DFT results

When the Mn-F pair (Mn on Cu's site and F on Cu's site) in Cu (space group Fm-3m) (108-site supercell) is calculated with r2SCAN, the distance between the manganese and fluorine atoms in the most energetically favorable arrangement found is 2.01 angstrom.